Simulation summary

crystal, symmetry, system, theory, remark, ΔE_sub [eV]
Pd₁₄ZnAl, No. 123, "Ni_Pd defect (site 1 of 5), 1 in every 28 substituted", DFT (PBEsol), -, 0.36
In₆GaSb₇, No. 12, "Zn_In defect (site 1 of 3), 1 in every 18 substituted", DFT (PBEsol), -, 0.31
Sn₃PtS₅Se₃, No. 6, "Te_S defect (site 1 of 5), 1 in every 10 substituted", optB88-vdW, doubtful: it includes the strain energy of another functional's geometry, 0.89
Nb₃WSeTe₇, No. 8, "Ta_Nb defect (site 2 of 3), 1 in every 9 substituted", BEEF-vdW, doubtful: it includes the strain energy of another functional's geometry, 0.37
Sr₃Lu₄O₉, No. 146, "Y_Lu defect (site 3 of 4), 1 in every 8 substituted", r2SCAN+rVV10, -, -0.04
In6Ga2As5Sb3, Pm, "Ge substituting for Sb (next to 1 Ga and 3 In), 1 in 6", r2SCAN meta-GGA, -, 0.75
AgHgSI, No. 19, "Te_I defect, 1 in every 8 substituted", DFT-LDA, doubtful: it includes the strain energy of another functional's geometry, 1.60
tetragonal Nb₄N₃, -, "Se_N defect (site 1 of 2), 1 in every 15 substituted", HSE06 hybrid DFT, -, 4.17
Ti₃AlC, No. 221, "Mg_Al defect, 1 in every 8 substituted", PET-OMat-S (machine-learned potential), -, 1.15
NaCl-type barium monoxide, -, "Rb_Ba defect, 1 in every 27 substituted", r2SCAN+D3(BJ)-ATM, -, 3.71
BiTeO₄, No. 1, "Pb_Bi defect (site 3 of 3), 1 in every 8 substituted", r2SCAN meta-GGA, -, 1.32
ST12 germanium, -, "Pd_Ge defect (site 1 of 2), 1 in every 48 substituted", vdW-DF, doubtful: it includes the strain energy of another functional's geometry, 0.68
Au₃Ag₂In₃, No. 193, "Zn_Ag defect, 1 in every 8 substituted", HSE06 hybrid DFT, -, -0.05
HfSe, No. 109, "P_Se defect, 1 in every 18 substituted", r2SCAN+SOC, doubtful: it includes the strain energy of another functional's geometry, -0.26
kesterite-type CZGS, -, "Na_Ge defect, 1 in every 4 substituted", r2SCAN meta-GGA, -, 1.01
full-Heusler MnCo₂Si, -, "Ca_Co defect, 1 in every 16 substituted", DFT (PBEsol), -, 4.09
γ′-TaCo₃, -, "Cr_Co defect, 1 in every 24 substituted", PET-OMat-S (machine-learned potential), -, 0.99
Ni₆In₂SnSb, No. 3, "Pb_In defect (site 2 of 2), 1 in every 6 substituted", r2SCAN meta-GGA, -, 0.43
Ta2W2Ru, I4/mmm, "Mn substituting for Ru, 1 in 5", HSE06 hybrid DFT, "doubtful: a missing or small moment may come from starting with too little spin, or none", 1.75
Ag₂Bi₂O₂SSe, No. 99, "Sn_Bi defect (site 2 of 2), 1 in every 8 substituted", rVV10, -, 0.25
TiNbSi, No. 157, "W_Ti defect, 1 in every 9 substituted", HSE06 hybrid DFT, -, 1.39
Hf₂Ni₁₂P₇, No. 174, "W_Hf defect (18-fold site), 1 in every 4 substituted", DFT (PBEsol), -, 3.27
YZrZn, No. 63, "Hf_Zr defect, 1 in every 12 substituted", vdW-DF-cx, doubtful: it includes the strain energy of another functional's geometry, 0.06
iron hemiboride (Fe₂B), No. 140, "Ni_Fe defect, 1 in every 16 substituted", SevenNet-0 (machine-learned potential), -, 0.37